formula & symmetry & functional & remark & result \\
\hline
MoO3 on PbI2 & - & r2SCAN+rVV10 & unreliable, as it has next to no gap & E$_b$ 6.92 meV Å⁻²; interlayer distance 3.18 angstrom; interface dipole energy 0.449 eV \\
cubic SrS(100) on a cubic GaSb(110) substrate, fit 2 & - & r2SCAN+rVV10 & - & W$_{sep}$ 0.412 J m⁻²; shortest distance across the interface 2.47 angstrom; interface dipole potential -1.57 eV \\
sulvanite-type Cu$_3$VSe$_4$(100)/chalcopyrite CaGeN$_2$(001) heterojunction & - & r2SCAN+rVV10 with HSE06 band edges & - & VBM of Cu$_3$VSe$_4$ relative to CaGeN$_2$ 0.393 eV; CBM of Cu$_3$VSe$_4$ relative to CaGeN$_2$ -1.92 eV \\
P42/nmc ZrO2(100) on P42/mnm MnO2(100) & - & r2SCAN+rVV10 with HSE06 band edges & - & VBM of ZrO$_2$ relative to MnO$_2$ 0.256 eV; CBM of ZrO$_2$ relative to MnO$_2$ 4.17 eV \\
HfS$_2$/MoTe$_2$ vdW heterojunction & - & r2SCAN+rVV10 with HSE06 band edges & - & CBM of HfS$_2$ relative to MoTe$_2$ -1.04 eV \\
cubic InSb(110)/tetragonal Ba$_2$CaWO$_6$(112) heterojunction & - & r2SCAN+rVV10 with HSE06 band edges & - & VBM of InSb relative to Ba$_2$CaWO$_6$ 3.08 eV; CBM of InSb relative to Ba$_2$CaWO$_6$ -1.07 eV \\
Pm-3m TbHg(110) on C2/m AlNbO4(110) & - & r2SCAN+rVV10 & - & shortest distance across the interface 2.29 angstrom; interface dipole potential -0.0777 eV \\
orthorhombic Ca$_2$Ga$_2$O$_5$(110)/rhombohedral RbLaO$_2$(10-14) heterojunction & - & r2SCAN+rVV10 with HSE06 band edges & - & VBM of Ca$_2$Ga$_2$O$_5$ relative to RbLaO$_2$ -0.0407 eV; CBM of Ca$_2$Ga$_2$O$_5$ relative to RbLaO$_2$ -0.782 eV \\
cubic NaCl(110) on a rhombohedral SrCN$_2$(01-12) substrate & - & r2SCAN+rVV10 & - & W$_{sep}$ 0.749 J m⁻²; shortest distance across the interface 2.41 angstrom; interface dipole potential 0.265 eV \\
loellingite FeAs$_2$(010)/γ-Ca$_2$GeO$_4$(010) heterojunction & - & r2SCAN+rVV10 with HSE06 band edges & - & VBM of FeAs$_2$ relative to Ca$_2$GeO$_4$ 2.01 eV; CBM of FeAs$_2$ relative to Ca$_2$GeO$_4$ -2.12 eV \\
RaLaFe2O5 & Pbam & r²SCAN & - & maximum local moment m$_{max}$ 3.43 μ_B; saturation magnetic polarisation J$_s$ 0.00 T; energy advantage of parallel spin alignment over the best alternative arrangement -164 meV per magnetic atom \\
film of Pd$_3$Hf on amorphous HfO$_2$ & - & r2SCAN with HSE06 band edges & a learned potential made the glass; doubtful & barrier height Φ$_{Bp}$ 3.73 eV \\
cubic ZrN(100) on a tetragonal MgF$_2$(100) substrate & - & r2SCAN+rVV10 & this method failed a lab check: work of separation & W$_{sep}$ 0.598 J m⁻² \\
cubic ZnS(110) on an orthorhombic CdP$_2$(100) substrate & - & r2SCAN+rVV10 & - & W$_{sep}$ 0.852 J m⁻²; shortest distance across the interface 2.38 angstrom; interface dipole potential 0.754 eV \\
hexagonal YCu$_5$(10-10) on a cubic Ge(111) substrate, fit 2 & - & r2SCAN+rVV10 & this method failed a lab check: work of separation & W$_{sep}$ 2.50 J m⁻² \\
NaCl-type LiH(100)/hexagonal CuAlO$_2$(10-10) heterojunction & - & r2SCAN+rVV10 with HSE06 band edges & - & VBM of LiH relative to CuAlO$_2$ 0.284 eV; CBM of LiH relative to CuAlO$_2$ 0.744 eV \\